rVV10 gives As₅P₃ (P1, no. 1) a formation energy per atom of 0.05 eV/atom.